| crystal | case | method | remark | binding energy Eb of the aluminum 2p3/2 level with respect to the vacuum level of the surface without adsorbates (calibrated to one measured line) [eV] |
|---|---|---|---|---|
| amorphous Al₂O₃ surface at a coverage of 7.2 OH per nm² | surface Al atom (bonded to 4 O, and to O of the adsorbate; 3.2 Å below the adsorbate-free surface's top heavy atom; one of 2 alike) beside reacted MeCHO (bonded to the surface, from which H2O came loose), 0.90 nm⁻² coverage | r2SCAN ΔSCF on r2SCAN+rVV10 geometries | one small patch, and a learned potential made the glass; the surface is metastable, as it has a lower form; its calibration, in a metal, may not carry over; other products may be lower | 79.72 |